Calculated properties

According to r²SCAN+rVV10, a platinum interstitial defect (Pt<sub>i</sub>) in alpha-tin monoxide (P4/nmm, #129) has a shortest Pt–Sn bond length, q = 0 of 2.47 Å.